First-principles data

Crystal	Symmetry	experimental value	Theory	Result
Rh₃Sn₂Bi	P-62m, No. 189	-	r²SCAN	crystal density 10.31 g/cm³; energy relative to the most stable decomposition products 90 meV/atom; crystal binding energy relative to isolated atoms 4.49 eV atom⁻¹; N(EF) 0.54 per eV per atom
CrHf₂Ge₂TaN₈	P222₁, No. 17	-	r²SCAN	crystal density 8.84 g/cm³; energy relative to the most stable decomposition products 74 meV/atom; crystal binding energy relative to isolated atoms 5.99 eV atom⁻¹
W4NiOs5	Amm2	-	r²SCAN	crystal density 20.04 g/cm³; energy relative to the most stable decomposition products 105 meV/atom; crystal binding energy relative to isolated atoms 7.61 eV atom⁻¹; N(EF) 0.76 per eV per atom
ZnBeTe2	I-42d	-	r²SCAN	crystal density 5.37 g/cm³; energy relative to the most stable decomposition products 7 meV/atom; crystal binding energy relative to isolated atoms 2.96 eV atom⁻¹
ZnAlON	P3m1, No. 156	-	r²SCAN	crystal density 4.63 g/cm³; energy relative to the most stable decomposition products 6 meV/atom; crystal binding energy relative to isolated atoms 4.86 eV atom⁻¹
ScTc₂	Fd-3m, No. 227	-	r²SCAN	crystal density 7.92 g/cm³; energy relative to the most stable decomposition products 35 meV/atom; N(EF) 0.91 per eV per atom
Cs2MgTiMo4O16	P-1	-	r²SCAN	crystal density 3.60 g/cm³; energy relative to the most stable decomposition products -3 meV/atom; crystal binding energy relative to isolated atoms 5.59 eV atom⁻¹
Mn7Sb2S10	C2/m	-	r²SCAN+rVV10	crystal density 4.28 g/cm³; energy relative to the most stable decomposition products 43 meV/atom; crystal binding energy relative to isolated atoms 4.04 eV atom⁻¹
LiAg₂O₃	Pmmn, No. 59	-	r²SCAN	crystal density 6.36 g/cm³; energy relative to the most stable decomposition products 47 meV/atom; crystal binding energy relative to isolated atoms 3.24 eV atom⁻¹; N(EF) 0.27 per eV per atom
Cu₄Mn₁₃Al₁₁Te₃₂	P3m1, No. 156	-	r²SCAN+rVV10	crystal density 5.04 g/cm³; energy relative to the most stable decomposition products 59 meV/atom; crystal binding energy relative to isolated atoms 3.50 eV atom⁻¹; N(EF) 0.11 per eV per atom
LiTiCoSi	F-43m, No. 216	-	r²SCAN	crystal density 5.08 g/cm³; energy relative to the most stable decomposition products -16 meV/atom; crystal binding energy relative to isolated atoms 4.50 eV atom⁻¹
CsIn₂Sb₂	I4/mmm, No. 139	-	r²SCAN+rVV10	crystal density 5.46 g/cm³; energy relative to the most stable decomposition products 9 meV/atom; crystal binding energy relative to isolated atoms 2.73 eV atom⁻¹; N(EF) 0.16 per eV per atom
Li₄MgZr₁₅N₂₀	P4/m, No. 83	-	r²SCAN	crystal density 6.14 g/cm³; energy relative to the most stable decomposition products 20 meV/atom; crystal binding energy relative to isolated atoms 6.49 eV atom⁻¹; N(EF) 0.13 per eV per atom
Ra₂PbTiO₆	P6₃/mmc, No. 194	-	r²SCAN	crystal density 8.76 g/cm³; energy relative to the most stable decomposition products -12 meV/atom; crystal binding energy relative to isolated atoms 5.33 eV atom⁻¹
NiCo₂Se₄	Fd-3m, No. 227	-	r²SCAN	crystal density 6.91 g/cm³; energy relative to the most stable decomposition products -2 meV/atom; crystal binding energy relative to isolated atoms 3.81 eV atom⁻¹; N(EF) 0.37 per eV per atom
AlSb	Pm-3n	AlSb (F-43m): cohesive energy 160 kcal/mol; AlSb (cubic, F-43m): density 4.26 g/cm³ (298 K)	r²SCAN	crystal density 3.37 g/cm³; energy relative to the most stable decomposition products 194 meV/atom; crystal binding energy relative to isolated atoms 3.14 eV atom⁻¹
InPSe₂S₂	P-4, No. 81	-	r²SCAN+rVV10	crystal density 3.93 g/cm³; energy relative to the most stable decomposition products 26 meV/atom; crystal binding energy relative to isolated atoms 3.37 eV atom⁻¹
Zr₈Re	C2/m, No. 12	-	r²SCAN	crystal density 7.61 g/cm³; energy relative to the most stable decomposition products 28 meV/atom; crystal binding energy relative to isolated atoms 5.92 eV atom⁻¹; N(EF) 0.87 per eV per atom
wurtzite-derived Zn₂PN₃	-	-	r²SCAN	crystal density 5.40 g/cm³; energy relative to the most stable decomposition products -202 meV/atom; crystal binding energy relative to isolated atoms 4.00 eV atom⁻¹
Y₃SbTe₆	C2/m, No. 12	-	r²SCAN+rVV10	crystal density 5.52 g/cm³; energy relative to the most stable decomposition products 37 meV/atom; crystal binding energy relative to isolated atoms 4.33 eV atom⁻¹
Sc3ZrRh4SbTe3	P-42m	-	r²SCAN+rVV10	crystal density 7.71 g/cm³; energy relative to the most stable decomposition products 10 meV/atom; crystal binding energy relative to isolated atoms 5.49 eV atom⁻¹
K3SrTe	P4/nmm	-	r²SCAN	crystal density 1.79 g/cm³; energy relative to the most stable decomposition products 59 meV/atom; crystal binding energy relative to isolated atoms 2.08 eV atom⁻¹; N(EF) 0.49 per eV per atom
TiTa₃V₂C	Fd-3m, No. 227	-	r²SCAN	crystal density 11.42 g/cm³; energy relative to the most stable decomposition products 100 meV/atom; crystal binding energy relative to isolated atoms 6.78 eV atom⁻¹; N(EF) 0.69 per eV per atom
Fe2GeS4	I-4	-	r²SCAN	crystal density 3.60 g/cm³; energy relative to the most stable decomposition products -3 meV/atom; crystal binding energy relative to isolated atoms 4.07 eV atom⁻¹
CsAu	Fm-3m	CsAu (CsCl type, Pm-3m): density 7.065 g/cm³	r²SCAN+rVV10	crystal density 6.04 g/cm³; energy relative to the most stable decomposition products 106 meV/atom; crystal binding energy relative to isolated atoms 2.51 eV atom⁻¹
Li₂PtSi	P4/mmm, No. 123	-	PBEsol	crystal density 7.56 g/cm³; energy relative to the most stable decomposition products 304 meV/atom; N(EF) 0.27 per eV per atom
GaB₄N₅	P3, No. 143	-	r²SCAN	crystal density 4.41 g/cm³; energy relative to the most stable decomposition products 210 meV/atom; crystal binding energy relative to isolated atoms 6.18 eV atom⁻¹
chalcopyrite CdSiSb₂	-	-	r²SCAN+rVV10	crystal density 5.33 g/cm³; energy relative to the most stable decomposition products 79 meV/atom; crystal binding energy relative to isolated atoms 2.90 eV atom⁻¹
Cu₃S₄	Fd-3m, No. 227	-	r²SCAN	crystal density 4.61 g/cm³; energy relative to the most stable decomposition products 154 meV/atom; crystal binding energy relative to isolated atoms 3.45 eV atom⁻¹; N(EF) 0.87 per eV per atom
In₂Ga₂SiTe₄	P-4, No. 81	-	r²SCAN+rVV10	crystal density 5.36 g/cm³; crystal binding energy relative to isolated atoms 3.24 eV atom⁻¹
NF3	P-3	-	r²SCAN+rVV10	crystal density 2.20 g/cm³; energy relative to the most stable decomposition products 6 meV/atom; crystal binding energy relative to isolated atoms 2.43 eV atom⁻¹
MgCrIrS₄	Imma, No. 74	-	r²SCAN	crystal density 5.04 g/cm³; energy relative to the most stable decomposition products 31 meV/atom; crystal binding energy relative to isolated atoms 4.46 eV atom⁻¹